With r2SCAN+rVV10, we obtain for tetragonal BaBeO4H4 (I41/a, tetragonal) a formation energy of -1.93 eV/atom.
Calculations on cubic TiPbRa2O6 (Fm-3m, cubic) with r2SCANh yield a formation energy of -2.57 eV/atom.
Calculations on rhombohedral dysprosium triiodide (R-3, rhombohedral) with rev-vdW-DF2 yield a formation energy of -1.41 eV/atom. In experiments on it, the formation enthalpy is -620.5 kJ/mol, or -1.608 eV/atom (298 K).
Calculations on cubic Au7K8 (Pm-3m, cubic) with PBE yield a formation energy of -0.28 eV/atom.
Calculations on SrCrO2 (I-42d) with r²SCAN yield a formation energy of -2.21 eV/atom.
Calculations on PbVTe3 (Cmcm) with PBE yield a formation energy of -0.17 eV/atom.
Calculations on monoclinic Ta3K2Se9 (Cm, monoclinic) (no spin) with r²SCAN yield a formation energy of -0.90 eV/atom.
With r²SCAN, we obtain for orthorhombic BeSiO3 (Cmce, orthorhombic) a formation energy of -2.99 eV/atom.